r2SCAN+rVV10 on r2SCAN geometries gives decohesion at a (111) layer of indium atoms substituting for silicon in cobalt disilicide (CoSi2) in #225 (fluorite-type structure, 2.05 In per nm² (1 per 4 primitive surface cells), charge-neutral cell, cleaved between atomic planes 1.53 Å apart, Si-terminated on both sides) (remark: not checked against measurements) a change in the relaxed work of separation per In atom (its segregation energy from the crystal to the new surface, negative if it embrittles) of -1.68 eV, a relative change in the relaxed work of separation (from the pure crystal's) of -14.3 % and a relaxed work of separation (both faces together) of 3.29 J/m².